formula & space group & system & method & surface energy σ [J/m²] \\
\hline
ReO3-type ScF3 & - & (110) facet & r2SCAN & 0.8 \\
ErPt2Si2 & I4/mmm & (103) facet & r2SCAN & 1.3 \\